1. TiRhAl5 in P4/mmm, neutral Ti vacancy, 28-atom cell, from the pure elements: DFT-LDA (remark: doubtful: it includes the strain energy of another functional's geometry) formation energy E_f 1.6 eV
2. Ba3Rh2BiO9 in P-3m1, neutral missing O atom (next to 1 Rh), 30-atom cell, chemical potentials of the pure elements: TM (remark: doubtful: it includes the strain energy of another functional's geometry) formation energy E_f 2.2 eV
3. K5AuBi2 in R-3m, neutral missing K atom (next to 6 Bi and 8 K), 32-atom cell, chemical potentials of the pure elements: PET-OMat-S (machine-learned potential) formation energy E_f 0.4 eV
4. Hf7C3 in R-3m, neutral missing Hf atom (site 2 of 4), 30-atom cell, Hf-rich growth conditions: r2SCAN meta-GGA formation energy E_f 7.7 eV
5. Co2NiAl3 in P4/mmm, neutral missing Al atom (next to 4 Co and 4 Ni), 24-atom cell, chemical potentials of the pure elements: HSE06 hybrid DFT (remark: doubtful: it includes the strain energy of another functional's geometry) formation energy E_f 2.7 eV
6. ScZr2Al in P4/mmm, neutral N interstitial, 32-atom cell, from the pure elements: vdW-DF3-opt2 (remark: doubtful: it includes the strain energy of another functional's geometry) formation energy E_f -3.8 eV
7. PtCu6Zn in P4/mmm, neutral missing Pt atom, 32-atom cell, chemical potentials of the pure elements: r²SCAN+D3(BJ)-ATM+SOC (remark: doubtful: it includes the strain energy of another functional's geometry) formation energy E_f 2.2 eV
8. La5CSe4 in I4, neutral H interstitial defect, 40-atom cell, chemical potentials of the pure elements: GGA-PBEsol formation energy E_f -0.6 eV
9. CaPd6Cu6 in C2/m, neutral missing Cu atom (site 1 of 2), 26-atom cell, chemical potentials of the pure elements: SG4 (remark: doubtful: it includes the strain energy of another functional's geometry) formation energy E_f 1.5 eV
10. MgSnIn4Se8 in R3m, neutral Sn-on-Se antisite defect (next to 3 In and 1 Mg), 28-atom cell, chemical potentials of the pure elements: r2SCAN meta-GGA formation energy E_f 2.6 eV
11. Ti2Rh5Si in Pbam, neutral Si-on-Rh antisite defect (next to 6 Rh, 2 Si and 4 Ti), 32-atom cell, chemical potentials of the pure elements: optB88-vdW (remark: doubtful: it includes the strain energy of another functional's geometry) formation energy E_f 1.2 eV
12. Cd4Hg2SeTe5 in P3m1, neutral Te-on-Hg antisite defect (next to 1 Se and 3 Te), 36-atom cell, chemical potentials of the pure elements: HSE06 hybrid DFT formation energy E_f 1.9 eV
13. Pb3SnS2Se2 in Cmmm, neutral missing Pb atom (next to 2 S and 4 Se), 32-atom cell, chemical potentials of the pure elements: PET-OMat-S (machine-learned potential) formation energy E_f 1.2 eV
14. ZrSn3SSe7 in P1, neutral Se-on-Sn antisite defect (site 1 of 3), 24-atom cell, chemical potentials of the pure elements: HSE06+D3(BJ) (remark: doubtful: it includes the strain energy of another functional's geometry) formation energy E_f 2.2 eV
15. Cs2Sb in Pnma, neutral Sb vacancy (11-fold site), 48-atom cell, Cs-rich: GGA-PBEsol formation energy E_f 0.4 eV
16. GaTaO4 in Pnc2, neutral Ta-on-Ga antisite defect, 24-atom cell, chemical potentials of the pure elements: MACE-MPA-0 (machine-learned potential) (remark: doubtful) formation energy E_f -1.9 eV
17. Bi2Se3 in R-3c, neutral Se interstitial, 30-atom cell, Se-rich growth conditions: r2SCAN meta-GGA (remark: doubtful: it includes the strain energy of another functional's geometry) formation energy E_f 0.8 eV
18. SrRh2P2 in P3221, neutral Rh interstitial, 30-atom cell, chemical potentials of the pure elements: r²SCAN+D3(BJ)-ATM formation energy E_f 1.3 eV
19. NbTi3O8 in Cm, neutral missing Ti atom (site 1 of 3), 36-atom cell, chemical potentials of the pure elements: MACE-MPA-0 (machine-learned potential) formation energy E_f 5.4 eV
20. Pb2SnSeTe2 in P3m1, neutral Se-on-Te antisite (next to 3 Pb and 3 Sn), 24-atom cell, from the pure elements: DFT-LDA (remark: doubtful: it includes the strain energy of another functional's geometry) formation energy E_f -0.2 eV
21. ScHfN2 in R-3m, neutral Sc vacancy, 28-atom cell, from the pure elements: GGA-PBEsol formation energy E_f 4.2 eV
22. Cs3RbAg2P2 in Pm, neutral Rb-on-Ag antisite defect, 32-atom cell, chemical potentials of the pure elements: PBEsol+D3 (remark: doubtful: it includes the strain energy of another functional's geometry) formation energy E_f 0.7 eV
23. AlSbSe4 in C2/m, neutral missing Se atom (next to 2 Al and 1 Sb), 36-atom cell, chemical potentials of the pure elements: rVV10 formation energy E_f 0.0 eV
24. gunningite (H2ZnSO5), neutral missing O atom (next to 1 H and 1 S), 36-atom cell, chemical potentials of the pure elements: r²SCAN+D4 (remark: doubtful: it includes the strain energy of another functional's geometry) formation energy E_f 3.2 eV
25. Ba3CaTe4 in Cmmm, neutral Ca-on-Ba antisite defect (site 2 of 2), 32-atom cell, chemical potentials of the pure elements: HSE06 hybrid DFT (remark: doubtful: it includes the strain energy of another functional's geometry) formation energy E_f 0.5 eV
26. pyrite-type SnN2, neutral missing N atom, 24-atom cell, Sn-rich growth conditions: SOGGA (remark: doubtful: it includes the strain energy of another functional's geometry) formation energy E_f 1.4 eV
27. Mg3Ni4P4 in C2/m, neutral B interstitial, 33-atom cell, from the pure elements: r²SCAN+rVV10 formation energy E_f 1.7 eV
28. YPdSn in P31m, neutral missing Sn atom, 27-atom cell, chemical potentials of the pure elements: r²SCAN+SOC formation energy E_f 2.5 eV
29. Zr6AlO in R-3, neutral missing O atom, 32-atom cell, chemical potentials of the pure elements: r2SCAN meta-GGA formation energy E_f 5.9 eV
30. NbMoO4 in I-4m2, neutral Mo-on-Nb antisite, 30-atom cell, from the pure elements: WC (remark: doubtful: it includes the strain energy of another functional's geometry) formation energy E_f 2.4 eV
31. MgLaSn in P4/nmm, neutral missing La atom, 24-atom cell, chemical potentials of the pure elements: r2SCAN meta-GGA formation energy E_f 2.2 eV
32. Ag3SnSe3 in R-3, neutral Se-on-Sn antisite defect, 28-atom cell, chemical potentials of the pure elements: vdW-DF (remark: doubtful: it includes the strain energy of another functional's geometry) formation energy E_f 1.6 eV